Relaxed structures from a DFT study of the reaction Si-OH + CH3OH → Si-OCH3 + H2O of one molecule with one Si-OH bond in amorphous SiO2 with one OH group to six Si (modelled as Si36O75H6)

They can include metastable forms, forms that only their symmetry keeps from distorting, and reference structures, such as a clean host or a free molecule. Many lattices were held, and may come from another functional. Learned potentials proposed many of the starting structures, and made any amorphous part.

A cell of the film with the gas or its products, at a minimum along the reaction's path (1 C, 10 H, 76 O and 36 Si atoms), relaxed in r2SCAN+rVV10:
123
Lattice="12.1212 -0.1404 -0.359 -0.1419 11.7578 -0.3131 -0.3611 -0.3112 11.8695" pbc="T T T"
O 0.458 11.709 -0.254
O 8.094 0.914 -0.243
O 9.443 9.485 -0.172
Si 2.107 0.51 0.236
O 10.654 1.251 0.38
Si 7.725 4.099 0.415
O 8.014 5.658 0.711
Si 9.134 1.566 0.813
O 1.908 2.004 0.808
O 8.983 3.176 0.819
Si 2.372 3.54 0.824
O 2.729 11.288 0.966
O 3.668 7.682 1.236
O 6.462 3.549 1.253
Si 9.927 9.089 1.32
O 11.54 9.127 1.346
O 3.87 3.509 1.411
O 1.459 4.505 1.748
O 9.534 7.57 1.709
Si 8.173 6.719 1.921
O 7.01 7.866 1.878
O 5.189 5.695 2.042
Si 5.202 4.088 2.078
O 8.911 0.963 2.291
O 0.653 6.98 2.323
O 9.306 10.144 2.375
Si 4.168 6.86 2.524
Si 2.305 10.882 2.487
O 1.816 9.348 2.642
Si 0.43 8.53 2.724
O 5.959 10.162 2.724
Si 1.418 5.666 2.873
Si 6.342 8.646 3.128
O 1.239 0.122 3.197
Si 9.452 -0.137 3.348
O 8.171 5.831 3.27
O 2.929 6.136 3.282
O 4.982 7.834 3.531
O 3.556 11.03 3.471
O 5.317 3.588 3.61
O 5.7 0.948 3.66
Si 5.144 11.169 3.701
O 10.951 0.242 3.834
O 0.465 2.485 4.14
O 0.656 5.103 4.174
H 8.24 6.179 4.171
O -0.215 8.609 4.203
Si 0.355 0.883 4.298
Si 5.018 2.214 4.401
O 7.388 8.683 4.353
O 3.401 2.106 4.495
O 8.459 -0.191 4.634
H 8.185 0.652 5.017
Si 0.405 3.799 5.083
H 3.012 1.532 5.171
O 5.348 10.827 5.268
O 11.029 3.678 5.375
Si 11.41 8.632 5.357
O 9.828 9.007 5.402
H 4.779 4.92 5.49
H 6.227 10.697 5.648
Si 8.286 8.599 5.673
O 0.982 0.535 5.76
O 5.661 2.346 5.887
O 8.278 7.011 6.054
O 11.71 7.249 6.144
O 1.515 3.805 6.267
O 4.757 4.782 6.446
O 0.125 9.944 6.433
O 7.601 9.528 6.827
Si 0.566 11.441 6.796
Si 10.55 3.972 6.894
Si 4.991 3.275 7.032
O 9.09 4.68 6.954
Si 8.676 6.196 7.405
O 3.544 2.643 7.469
O 11.676 4.972 7.52
O 11.632 0.232 7.605
H 4.225 6.201 7.621
Si 11.543 6.58 7.61
Si 2.112 3.387 7.71
O 1.934 11.496 7.66
O 10.541 2.62 7.774
O 10.007 6.851 8.081
H 5.319 7.068 8.23
O 5.985 3.332 8.297
Si 11.705 1.662 8.366
O 1.048 2.421 8.446
O 7.409 6.344 8.375
O 4.391 6.819 8.35
Si 7.407 9.701 8.436
O 2.446 4.612 8.727
O 7.259 11.265 8.882
O 0.499 7.273 9.013
O 6.062 8.952 8.964
O 3.725 10.143 8.979
O 8.697 9 9.116
Si 2.296 10.857 9.099
O 1.098 9.809 9.386
C 7.441 6.294 9.809
O 11.486 1.457 9.949
Si 5.777 3.012 9.867
Si 4.878 9.529 9.928
O 10.031 10.961 9.959
O 5.74 1.407 10.083
H 6.469 5.933 10.144
Si 0.558 8.473 10.097
Si 3.029 4.569 10.241
H 8.228 5.624 10.153
H 7.608 7.293 10.21
O 11.153 8.559 10.219
Si 9.775 9.395 10.248
O 4.415 3.732 10.338
Si 6.657 0.148 10.516
O 2.47 0.169 10.648
O 7.032 3.584 10.713
O 5.557 10.736 10.793
O 3.236 6.023 10.869
O 4.248 8.451 10.931
Si 11.083 0.304 11.006
O 1.963 3.786 11.18
O 1.596 8.065 11.266
Si 3.097 7.481 11.511

A cell of the film after the reaction, with the volatile product taken out (1 C, 8 H, 75 O and 36 Si atoms), relaxed in r2SCAN+rVV10:
120
Lattice="12.1212 -0.1404 -0.359 -0.1419 11.7578 -0.3131 -0.3611 -0.3112 11.8695" pbc="T T T"
O 8.119 0.909 -0.245
O 9.442 9.463 -0.172
O 0.476 11.713 -0.248
Si 2.117 0.536 0.226
O 10.668 1.236 0.393
Si 7.75 4.101 0.406
O 8.038 5.657 0.711
Si 9.148 1.564 0.819
O 1.91 2.041 0.764
O 9.002 3.174 0.821
Si 2.389 3.57 0.85
O 2.75 11.326 0.96
O 6.471 3.547 1.216
O 3.631 7.563 1.186
Si 9.938 9.083 1.32
O 11.552 9.125 1.33
O 3.88 3.5 1.446
O 9.552 7.568 1.726
O 1.459 4.503 1.787
Si 8.19 6.715 1.927
O 7.025 7.862 1.873
Si 5.233 4.071 2.082
O 5.21 5.679 2.058
O 8.913 0.967 2.296
O 0.663 6.988 2.359
O 9.318 10.144 2.369
Si 4.168 6.83 2.515
Si 2.32 10.898 2.474
O 1.838 9.357 2.604
Si 0.446 8.549 2.718
O 5.968 10.17 2.719
Si 1.421 5.669 2.906
Si 6.342 8.648 3.111
O 1.247 0.125 3.191
Si 9.455 -0.139 3.348
O 8.184 5.823 3.27
O 2.939 6.125 3.309
O 4.961 7.857 3.48
O 3.566 11.045 3.463
O 5.392 3.561 3.597
O 5.744 0.934 3.724
Si 5.152 11.157 3.717
O 10.958 0.23 3.828
O 0.479 2.475 4.143
O 0.655 5.102 4.203
H 8.216 6.161 4.178
O -0.196 8.671 4.196
Si 0.359 0.874 4.297
Si 5.056 2.225 4.422
O 7.367 8.671 4.352
O 3.434 2.131 4.48
O 8.465 -0.177 4.635
H 8.005 0.643 4.852
Si 0.407 3.783 5.093
H 3.036 1.582 5.171
Si 11.393 8.643 5.343
O 5.334 10.774 5.277
O 11.033 3.641 5.384
O 9.809 9.013 5.379
H 4.354 5.06 5.743
Si 8.273 8.585 5.667
H 6.205 10.635 5.674
O 0.979 0.513 5.758
O 5.672 2.377 5.911
O 8.285 6.997 6.036
O 11.685 7.24 6.099
O 1.527 3.788 6.27
O 0.099 9.933 6.465
O 4.8 4.844 6.57
O 7.585 9.502 6.83
Si 0.551 11.435 6.8
Si 10.547 3.964 6.896
O 9.091 4.672 6.945
Si 4.999 3.31 7.053
Si 8.666 6.186 7.395
O 3.555 2.631 7.46
O 11.679 4.977 7.497
O 11.622 0.238 7.603
Si 11.531 6.583 7.573
Si 2.123 3.365 7.713
O 1.921 11.484 7.662
O 10.542 2.632 7.802
O 10.003 6.85 8.061
O 6.005 3.331 8.309
Si 11.702 1.662 8.375
O 7.407 6.333 8.362
Si 7.387 9.673 8.439
O 1.052 2.41 8.456
O 2.454 4.589 8.729
O 7.256 11.242 8.885
O 0.499 7.298 8.954
O 6.031 8.944 8.973
O 3.726 10.152 8.982
O 8.682 8.985 9.122
Si 2.294 10.864 9.104
O 1.11 9.81 9.42
C 7.404 6.298 9.79
Si 5.805 3.008 9.872
Si 4.88 9.558 9.946
O 11.486 1.446 9.956
O 10.04 10.942 9.969
O 5.763 1.406 10.091
H 6.438 5.909 10.111
Si 0.548 8.459 10.08
Si 3.065 4.578 10.228
H 8.202 5.659 10.165
H 7.525 7.304 10.19
O 11.146 8.537 10.206
Si 9.768 9.377 10.246
O 4.431 3.714 10.35
Si 6.678 0.147 10.519
O 2.477 0.19 10.637
O 7.068 3.584 10.703
O 3.359 6.093 10.671
O 5.565 10.752 10.813
Si 11.089 0.29 11.013
O 4.22 8.5 10.954
O 2 3.909 11.241
O 1.579 7.996 11.238
Si 3.099 7.463 11.472

A cell of the film after the reaction, with the volatile product taken out (1 C, 8 H, 75 O and 36 Si atoms), relaxed in r2SCAN+rVV10:
120
Lattice="12.1212 -0.1404 -0.359 -0.1419 11.7578 -0.3131 -0.3611 -0.3112 11.8695" pbc="T T T"
O 0.403 11.656 -0.283
O 8.02 0.843 -0.179
O 9.396 9.407 -0.213
Si 2.051 0.456 0.19
O 10.595 1.181 0.287
Si 7.748 4.093 0.3
O 8.044 5.654 0.587
O 8.979 3.149 0.746
Si 9.108 1.538 0.793
O 1.893 1.952 0.767
Si 2.37 3.485 0.776
O 2.695 11.205 0.878
O 6.46 3.556 1.11
O 3.647 7.572 1.111
Si 9.904 9.048 1.279
O 11.52 9.098 1.29
O 3.868 3.461 1.355
O 1.443 4.457 1.676
O 9.538 7.531 1.697
Si 8.187 6.654 1.852
O 7.017 7.789 1.884
Si 5.219 4.043 1.99
O 5.176 5.65 1.985
O 8.935 0.973 2.292
O 0.602 6.923 2.263
O 9.278 10.12 2.314
Si 4.14 6.804 2.439
Si 2.309 10.792 2.41
O 1.801 9.264 2.584
Si 0.394 8.476 2.666
O 6.027 10.097 2.737
Si 1.387 5.617 2.8
O 1.251 0.036 3.126
O 8.203 5.687 3.148
Si 6.332 8.562 3.128
O 2.895 6.098 3.203
Si 9.456 -0.171 3.31
O 4.918 7.807 3.44
O 3.581 10.933 3.363
O 5.391 3.514 3.498
O 5.705 0.882 3.602
Si 5.156 11.11 3.658
O 10.967 0.18 3.774
O 11.851 8.416 3.78
O 0.514 2.408 4.036
O 0.642 5.035 4.103
H 8.118 5.989 4.059
Si 0.373 0.811 4.218
Si 5.039 2.174 4.313
O 8.347 11.5 4.3
O 3.415 2.087 4.37
O 7.309 8.502 4.409
Si 0.431 3.711 4.992
H 8.366 0.544 5.137
H 3.019 1.568 5.086
O 5.309 10.786 5.236
O 11.068 3.529 5.298
Si 11.351 8.529 5.298
O 9.748 8.77 5.385
H 6.182 10.689 5.64
O 0.98 0.459 5.686
Si 8.192 8.511 5.748
O 5.639 2.311 5.81
H 4.323 5.029 5.8
O 11.747 7.167 6.075
O 1.551 3.737 6.168
O 7.999 7.035 6.398
O 0.005 9.891 6.362
O 4.818 4.761 6.583
O 9.148 4.674 6.739
Si 0.478 11.381 6.71
Si 10.566 3.907 6.788
O 7.611 9.637 6.787
Si 4.975 3.196 6.991
O 3.518 2.536 7.378
O 11.706 4.89 7.42
O 11.531 0.201 7.472
Si 8.668 6.042 7.498
Si 11.553 6.494 7.536
Si 2.093 3.29 7.625
O 1.82 11.426 7.611
O 10.486 2.594 7.725
O 10.033 6.766 8.031
O 5.984 3.142 8.238
Si 11.642 1.605 8.277
O 0.992 2.35 8.341
Si 7.36 9.721 8.396
H 5.897 6.656 8.491
O 2.426 4.508 8.648
O 7.691 5.633 8.681
O 5.944 9.032 8.798
O 0.502 7.204 8.944
O 3.611 10.107 8.936
O 7.267 11.26 8.926
O 8.572 8.893 9.098
Si 2.18 10.814 9.055
C 6.565 6.275 9.266
O 0.991 9.76 9.36
Si 5.785 2.944 9.82
Si 4.806 9.529 9.847
O 11.443 1.347 9.855
H 6.032 5.547 9.873
H 6.894 7.083 9.921
O 9.998 10.84 9.888
Si 0.492 8.393 10.042
O 5.698 1.361 10.137
Si 3.016 4.489 10.155
O 11.079 8.432 10.159
Si 9.703 9.281 10.194
O 4.418 3.688 10.26
Si 6.617 0.104 10.548
O 2.379 0.139 10.584
O 7.059 3.56 10.602
O 3.239 6.001 10.647
O 4.214 8.375 10.794
O 5.489 10.683 10.765
Si 11.025 0.211 10.928
O 1.968 3.746 11.135
O 1.558 7.992 11.194
Si 3.065 7.411 11.396

A cell of the film after the gas was taken out (6 H, 75 O and 36 Si atoms), relaxed in r2SCAN+rVV10:
117
Lattice="12.1212 -0.1404 -0.359 -0.1419 11.7578 -0.3131 -0.3611 -0.3112 11.8695" pbc="T T T"
O 7.931 0.964 -0.256
O 9.254 9.611 -0.171
O 0.404 0.025 0.004
Si 1.911 0.574 0.179
O 10.486 1.363 0.283
Si 7.613 4.291 0.25
O 7.912 5.828 0.618
Si 8.976 1.7 0.736
O 1.753 2.086 0.715
O 8.827 3.309 0.662
Si 2.231 3.618 0.765
O 2.516 11.345 0.92
O 6.308 3.718 1.013
O 3.416 7.654 1.164
O 3.729 3.566 1.343
Si 9.751 9.238 1.319
O 11.368 9.241 1.333
O 1.305 4.574 1.685
O 9.355 7.731 1.747
Si 5.089 4.164 1.941
Si 8.011 6.841 1.873
O 6.819 7.961 1.853
O 5.011 5.767 1.982
O 8.787 1.159 2.242
O 0.479 7.06 2.257
O 9.141 10.322 2.345
Si 2.086 10.957 2.444
Si 3.967 6.898 2.474
O 1.632 9.416 2.644
Si 0.237 8.598 2.697
O 5.718 10.231 2.722
Si 1.23 5.737 2.807
O 0.999 0.181 3.123
Si 6.128 8.716 3.102
O 7.994 5.903 3.187
Si 9.264 0.045 3.32
O 2.737 6.184 3.258
O 5.33 3.6 3.425
O 3.325 11.174 3.435
O 4.759 7.9 3.467
O 5.578 0.977 3.731
Si 4.905 11.22 3.716
O 11.689 8.483 3.812
O 10.756 0.364 3.865
O 0.349 2.554 4.072
O 0.431 5.179 4.088
H 8.046 6.22 4.1
Si 0.173 0.961 4.256
O 3.276 2.291 4.309
Si 4.899 2.338 4.307
O 7.146 8.762 4.348
H 7.475 0.665 4.451
O 8.233 0.072 4.568
H 2.836 1.753 4.983
Si 0.229 3.872 5.001
O 10.861 3.683 5.29
Si 11.166 8.7 5.313
O 5.067 10.831 5.276
O 9.59 9.11 5.354
O 0.844 0.596 5.695
Si 8.062 8.659 5.658
H 5.933 10.718 5.689
O 5.478 2.55 5.797
H 4.221 5.377 5.962
O 8.076 7.07 6.016
O 11.403 7.335 6.144
O 1.349 3.938 6.179
O -0.076 10.006 6.348
O 4.767 5.015 6.67
Si 0.382 11.497 6.718
Si 10.342 3.999 6.789
O 8.884 4.695 6.775
O 7.371 9.555 6.835
Si 4.836 3.413 6.994
O 3.367 2.784 7.342
Si 8.412 6.158 7.331
O 11.444 5.021 7.427
O 11.446 0.297 7.508
Si 1.921 3.486 7.622
Si 11.245 6.616 7.587
O 10.34 2.672 7.703
O 1.874 -0.23 7.924
H 6.285 5.906 7.933
O 9.704 6.809 8.085
O 5.866 3.322 8.217
Si 11.519 1.724 8.271
O 0.86 2.497 8.33
O 7.149 6.127 8.315
Si 7.177 9.726 8.447
O 2.248 4.696 8.656
O 3.51 10.175 8.933
O 7.044 11.302 8.876
O 0.213 7.307 8.983
O 5.821 8.996 8.974
Si 2.078 10.887 9.05
O 8.457 9.021 9.136
O 0.885 9.832 9.336
Si 5.669 3.142 9.802
O 11.329 1.503 9.854
Si 4.666 9.633 9.927
O 9.834 11.019 9.893
O 5.63 1.554 10.114
Si 0.315 8.512 10.058
O 4.277 3.854 10.213
Si 2.878 4.666 10.151
O 10.927 8.621 10.204
Si 9.552 9.462 10.231
Si 6.48 0.238 10.503
O 6.927 3.837 10.541
O 2.271 0.203 10.591
O 3.12 6.176 10.643
O 5.321 10.865 10.767
Si 10.893 0.37 10.922
O 4.006 8.588 10.948
O 1.84 3.922 11.14
O 1.364 8.085 11.212
Si 2.881 7.548 11.449

A cell of the film with the gas or its products, at a minimum along the reaction's path (1 C, 10 H, 76 O and 36 Si atoms), relaxed in r2SCAN+rVV10:
123
Lattice="12.1212 -0.1404 -0.359 -0.1419 11.7578 -0.3131 -0.3611 -0.3112 11.8695" pbc="T T T"
O 7.954 0.908 -0.263
O 9.33 9.713 -0.328
Si 1.953 0.547 0.114
O 10.506 1.47 0.072
Si 7.578 4.348 0.059
O 7.891 5.886 0.422
O 8.756 3.339 0.505
Si 9.018 1.741 0.617
O 1.85 2.079 0.616
Si 2.168 3.654 0.575
O 6.222 3.835 0.733
O 2.549 11.316 0.862
O 3.662 3.811 1.121
O 3.568 7.46 1.063
Si 9.756 9.306 1.172
O 11.362 9.293 1.296
O 1.194 4.584 1.472
O 9.31 7.799 1.522
Si 8.008 6.873 1.706
Si 5.067 4.088 1.805
O 6.767 7.925 1.825
O 8.935 1.236 2.146
O 0.421 7.074 2.109
O 9.108 10.374 2.196
O 5.093 5.622 2.289
Si 2.096 10.921 2.379
Si 3.98 6.788 2.475
Si 1.153 5.726 2.625
Si 0.208 8.589 2.635
O 1.62 9.383 2.577
O 5.762 10.195 2.864
O 1.024 0.173 3.03
O 5.356 3.051 2.977
O 8.141 5.888 2.984
O 2.651 6.132 3.12
Si 6.106 8.636 3.123
Si 9.332 0.073 3.207
O 4.698 7.878 3.434
O 3.32 11.105 3.39
O 10.808 0.327 3.81
O 11.663 8.416 3.756
H 9.02 3.559 3.858
O 0.329 5.152 3.876
H 8.053 6.214 3.888
Si 4.832 11.045 3.897
O 0.371 2.528 4.032
H 7.594 2.508 3.99
O 5.607 0.789 4.201
Si 0.231 0.934 4.197
O 3.271 2.157 4.245
H 7.408 0.392 4.344
Si 4.884 2.251 4.271
O 7.162 8.572 4.344
O 8.343 0.153 4.492
C 8.208 3.236 4.51
H 7.593 4.081 4.804
Si 0.217 3.906 4.879
H 2.822 1.924 5.069
O 10.882 3.739 5.187
Si 11.167 8.605 5.28
O 9.577 8.987 5.343
O 4.831 10.425 5.385
O 0.903 0.507 5.612
H 8.911 1.706 5.568
O 5.448 3.006 5.563
O 8.732 2.654 5.724
Si 8.035 8.63 5.692
H 5.654 10.315 5.885
O 1.378 4.044 5.998
O 11.421 7.248 6.115
O 7.924 7.143 6.305
O -0.086 9.94 6.287
Si 10.165 3.85 6.65
Si 0.417 11.422 6.64
O 7.342 9.684 6.747
O 8.834 4.77 6.84
Si 4.865 3.585 6.94
O 4.765 5.197 6.936
O 3.389 2.906 7.147
O 11.337 4.884 7.342
O 11.497 0.266 7.412
Si 1.922 3.564 7.434
H 5.452 5.697 7.407
Si 8.437 6.183 7.505
Si 11.275 6.471 7.545
O 1.762 11.434 7.543
O 10.35 2.59 7.662
Si 11.603 1.713 8.145
O 0.911 2.488 8.088
O 5.887 3.085 8.089
O 9.791 6.806 8.15
Si 7.219 9.777 8.379
O 2.197 4.743 8.508
O 7.185 6.043 8.517
O 0.268 7.16 8.939
O 5.908 8.989 8.938
O 3.594 10.151 8.866
O 7.058 11.332 8.853
O 8.547 9.075 8.98
Si 2.13 10.804 8.98
H 7.208 5.362 9.215
O 0.993 9.695 9.265
O 11.533 1.495 9.743
Si 5.64 3.071 9.674
O 9.954 11.049 9.728
Si 4.718 9.587 9.879
O 4.23 3.78 9.999
Si 2.847 4.634 9.981
Si 0.384 8.389 9.984
O 11.001 8.605 10.105
Si 9.657 9.496 10.078
O 5.647 1.541 10.175
O 6.9 3.913 10.327
O 2.293 0.123 10.52
Si 6.493 0.208 10.503
O 3.183 6.105 10.523
O 5.351 10.814 10.748
Si 10.979 0.406 10.794
O 1.765 3.887 10.925
O 4.045 8.522 10.873
O 1.416 7.972 11.172
Si 2.947 7.448 11.376
O 0.063 -0.269 11.85

A cell of the film with the gas or its products, at a minimum along the reaction's path (1 C, 10 H, 76 O and 36 Si atoms), relaxed in r2SCAN+rVV10:
123
Lattice="12.1212 -0.1404 -0.359 -0.1419 11.7578 -0.3131 -0.3611 -0.3112 11.8695" pbc="T T T"
O 9.294 9.665 -0.29
Si 1.931 0.569 0.12
O 10.499 1.389 0.174
Si 7.573 4.252 0.226
O 7.891 5.799 0.53
O 8.785 3.265 0.622
Si 8.995 1.657 0.681
O 1.764 2.075 0.676
Si 2.191 3.624 0.65
O 2.557 11.327 0.831
O 6.291 3.703 1.031
O 3.468 7.734 1.081
O 3.708 3.65 1.169
Si 9.78 9.225 1.186
O 11.394 9.26 1.239
O 9.396 7.694 1.518
O 1.279 4.596 1.566
Si 8.041 6.85 1.751
O 6.865 7.977 1.787
Si 5.025 4.207 1.879
O 5.03 5.813 1.894
O 8.847 1.071 2.168
O 0.465 7.075 2.168
O 9.135 10.233 2.263
Si 3.984 6.948 2.39
Si 2.162 10.939 2.369
Si 0.247 8.614 2.617
O 1.647 9.417 2.577
Si 1.232 5.754 2.701
O 5.861 10.27 2.678
Si 6.177 8.731 3.045
O 1.114 0.208 3.054
O 8.091 5.936 3.087
O 2.739 6.214 3.12
Si 9.316 -0.053 3.247
O 3.427 11.084 3.332
O 5.109 3.664 3.381
O 4.779 7.955 3.373
O 5.515 1.063 3.552
H 7.49 2.582 3.634
Si 5.003 11.282 3.612
O 10.834 0.294 3.709
O 11.685 8.502 3.728
H 9.02 3.438 3.916
O 0.333 2.556 3.99
O 0.446 5.179 3.982
H 8.018 6.307 3.975
Si 0.228 0.955 4.159
Si 4.815 2.349 4.246
O 7.174 8.663 4.311
O 3.207 2.193 4.359
C 8.069 3.155 4.359
O 8.341 -0.079 4.528
H 7.524 4.05 4.653
Si 0.262 3.882 4.914
H 8.346 0.785 5.03
H 2.842 1.649 5.072
O 10.91 3.716 5.24
Si 11.192 8.678 5.245
O 5.184 10.977 5.191
O 9.6 8.999 5.323
O 8.363 2.349 5.525
O 0.862 0.595 5.617
H 6.073 10.9 5.566
O 5.471 2.569 5.718
Si 8.052 8.67 5.651
H 7.578 2.39 6.096
O 1.39 3.949 6.074
O 11.495 7.314 6.059
O 7.936 7.145 6.216
O -0.093 10.016 6.283
O 4.747 4.988 6.625
Si 0.382 11.507 6.641
Si 10.374 4.007 6.736
O 7.404 9.704 6.735
O 8.946 4.77 6.762
Si 4.859 3.408 6.959
H 5.337 5.601 7.085
O 3.386 2.792 7.291
O 11.45 0.326 7.423
O 11.498 5.017 7.376
Si 8.481 6.193 7.409
Si 1.943 3.515 7.522
Si 11.341 6.614 7.512
O 10.365 2.705 7.686
O 1.874 -0.214 7.848
O 9.819 6.861 8.051
Si 11.558 1.746 8.2
O 0.887 2.513 8.221
O 5.897 3.165 8.178
Si 7.189 9.796 8.347
O 7.249 6 8.431
O 2.243 4.728 8.562
O 5.844 9.021 8.839
O 3.544 10.234 8.847
O 7.029 11.354 8.822
O 0.308 7.316 8.903
O 8.469 9.068 9.022
Si 2.099 10.92 8.975
H 7.299 5.366 9.165
O 0.924 9.849 9.268
O 11.412 1.513 9.786
Si 5.617 3.077 9.764
Si 4.682 9.615 9.812
O 9.879 11.05 9.771
Si 0.351 8.526 9.976
O 4.238 3.833 10.107
Si 2.83 4.644 10.066
O 10.948 8.634 10.08
Si 9.585 9.496 10.107
O 5.577 1.52 10.176
O 2.28 0.229 10.522
Si 6.468 0.208 10.488
O 6.865 3.836 10.499
O 3.074 6.12 10.641
O 5.348 10.792 10.723
Si 10.933 0.384 10.837
O 4.013 8.518 10.764
O 1.769 3.859 10.999
O 1.373 8.102 11.155
Si 2.884 7.542 11.369
O 7.581 0.609 11.571
O 0.058 -0.29 11.816

A cell of the film with the gas or its products, at a minimum along the reaction's path (1 C, 10 H, 76 O and 36 Si atoms), relaxed in r2SCAN+rVV10:
123
Lattice="12.1212 -0.1404 -0.359 -0.1419 11.7578 -0.3131 -0.3611 -0.3112 11.8695" pbc="T T T"
O 9.479 10.216 -0.216
O 7.824 1.048 -0.085
O 0.297 0.391 0.047
Si 1.89 0.711 0.126
Si 7.546 4.494 0.082
Si 9.118 1.922 0.342
O 8.764 3.498 0.44
O 7.905 6.039 0.38
Si 2.193 3.81 0.531
O 1.996 2.222 0.689
O 2.434 11.309 0.725
O 6.285 4.023 0.942
O 3.701 4.143 0.961
O 3.541 7.281 1.138
Si 9.711 9.603 1.259
O 1.186 4.707 1.427
O 9.118 8.125 1.414
O 11.299 9.465 1.467
O 9.732 1.382 1.731
Si 7.986 7.011 1.683
Si 5.003 4.159 1.884
O 6.618 7.866 1.904
O 0.351 7.185 2.079
O 9.063 10.661 2.316
Si 2.127 10.975 2.291
Si 1.045 5.816 2.603
Si 3.88 6.768 2.634
O 1.581 9.478 2.607
O 4.986 5.574 2.657
Si 0.173 8.678 2.689
O 1.182 0.361 2.948
O 5.036 2.905 2.867
O 8.332 6.042 2.933
Si 9.628 0.428 3.027
O 5.878 10.191 3.029
O 2.493 6.201 3.243
Si 6.026 8.586 3.233
O 3.45 11.129 3.154
H 7.469 2.657 3.256
O 4.547 7.962 3.495
O 11.026 0.341 3.823
H 9.112 3.041 3.826
O 0.126 5.172 3.756
H 8.142 6.334 3.836
O 11.677 8.39 3.817
Si 4.846 11.089 3.924
O 8.514 1.034 4.027
C 8.217 2.447 4.024
H 7.599 10.749 4.077
Si 0.438 0.985 4.218
O 0.462 2.59 4.209
O 5.591 0.827 4.339
Si 4.822 2.25 4.313
O 7.062 8.356 4.44
O 3.224 2.069 4.489
Si 0.198 4.034 4.881
H 7.819 2.704 5.005
O 7.693 10.64 5.04
H 2.913 1.725 5.338
O 10.875 3.826 5.26
Si 11.165 8.612 5.33
H 8.202 11.409 5.345
O 5.471 3.203 5.447
O 9.603 9.029 5.406
O 4.593 10.448 5.39
O 1.173 0.354 5.526
Si 8.002 8.755 5.727
O 1.382 4.412 5.925
H 5.336 10.375 6.003
O 8.098 7.172 6.248
O 11.437 7.261 6.181
O -0.021 9.899 6.334
Si 0.505 11.389 6.565
Si 10.378 4.055 6.781
Si 4.925 3.764 6.859
O 8.925 4.75 6.853
O 4.877 5.373 6.912
O 3.423 3.141 7.038
O 11.516 0.373 7.05
O 7.297 9.447 7.06
Si 1.958 3.789 7.3
H 5.589 5.83 7.399
O 11.497 4.998 7.499
Si 8.491 6.216 7.456
O 10.377 2.649 7.572
O 1.72 11.429 7.631
Si 11.323 6.598 7.654
O 0.936 2.617 7.752
Si 11.694 1.756 7.865
O 5.883 3.184 8.041
O 9.811 6.8 8.223
O 7.198 6.076 8.423
O 2.181 4.873 8.474
Si 7.187 9.663 8.65
O 0.291 7.318 9.033
O 3.516 10.159 9.053
Si 2.075 10.875 9.102
O 7.082 11.255 9.073
H 7.199 5.458 9.175
O 5.841 8.971 9.245
O 8.505 8.99 9.31
O 0.921 9.823 9.518
O 10.168 10.969 9.473
Si 5.603 3.13 9.629
O -0.309 1.545 9.781
O 4.163 3.792 9.932
Si 2.825 4.714 9.945
O 5.673 1.59 10.108
Si 4.639 9.647 10.104
Si 0.375 8.459 10.174
Si 9.721 9.58 10.183
O 10.99 8.588 10.347
O 6.774 4.018 10.372
O 2.225 0.3 10.528
Si 11.002 0.501 10.474
O 3.2 6.177 10.506
Si 6.451 0.263 10.615
O 1.704 3.978 10.861
O 5.248 10.94 10.894
O 9.896 1.473 11.096
O 3.99 8.601 11.135
O 1.405 7.958 11.317
Si 2.937 7.429 11.492
